Calculated properties

When TaMnSb [F-43m] is calculated with DFT-r2SCAN, the calculated bandgap is 0.0 eV.

We ran DFT-r2SCAN on YTh2FeSb6 [C2] and found that its calculated bandgap is 0.0 eV.

When Na3Sn2NbN4 [P63/mmc] is calculated with DFT-HSE06, the calculated bandgap is 1.7 eV.

We ran DFT-PBE on Ca2YNbO6 [P21/c] and found that its calculated bandgap is 3.5 eV.

When MoSeI [F-43m] is calculated with DFT-HSE06, the calculated bandgap is 1.7 eV.

We ran DFT-PBE on BaMnCuSb2 [I-4m2] and found that its calculated bandgap is 0.0 eV.

When Cs2SbBrCl4 [I4mm] is calculated with DFT-HSE06, the calculated bandgap is 3.8 eV.

When Ba2SiS4 [Ama2] is calculated with r2SCAN+rVV10, the calculated bandgap is 3.4 eV.

When RbSbSe2 [P-1] is calculated with DFT-HSE06, the calculated bandgap is 2.2 eV.

We ran DFT-PBE on YO(OH) [Pmn21] and found that its calculated bandgap is 4.8 eV.

We ran DFT-r2SCAN on Mg3In [R-3m] and found that its calculated bandgap is 0.0 eV. As measured, Mg3In (AuCu3 type, Pm-3m) has a band gap of 0 eV (a metal, no gap).

We ran DD-r2SCANH with spin-orbit coupling on Ag2HgSnS4 [I-4] and found that its calculated bandgap is 1.1 eV. When Ag2HgSnS4 (orthorhombic) is measured, the band gap is 1.38 eV (298 K).

We ran DD-RSH-CAM with spin-orbit coupling on Ba2Si [Pnma] and found that its calculated bandgap is 0.2 eV.

When AgNO2 [Imm2] (start: r²SCAN) is calculated with GW (G0W0@r2SCAN), the calculated bandgap is 3.6 eV.

When LiGaH4 [Pmn21] is calculated with DFT-r2SCAN, the calculated bandgap is 5.0 eV.

We ran DFT-r2SCAN on Ti3B4 [Immm] and found that its calculated bandgap is 0.0 eV.

We ran GW (G0W0@r2SCAN) on antifluorite Li2Se [Fm-3m] (start: r²SCAN) and found that its calculated bandgap is 5.0 eV.

We ran DFT-r2SCAN on ordered Np2Se3.5S1.5 [Pm] and found that its calculated bandgap is 0.0 eV.

When NaBe4P3 [P4/mmm] is calculated with DFT-HSE06, the calculated bandgap is 1.1 eV.

We ran DFT-PBE on NaOH [P63/m] and found that its calculated bandgap is 3.0 eV.

When CsKNiAs2 [Cmcm] is calculated with DFT-HSE06, the calculated bandgap is 1.7 eV.

We ran r2SCAN+U on CrV(BO3)2 [R-3] and found that its calculated bandgap is 1.6 eV.

We ran DFT-HSE06 on elpasolite Cs2NaInBr6 and found that its calculated bandgap is 3.1 eV.

When Tl3TaS4 [P-43m] is calculated with DFT-HSE06, the calculated bandgap is 1.7 eV. Measurements on Tl3TaS4 (I-43m) find an optical gap of 2.6 eV (optical transmittance edge).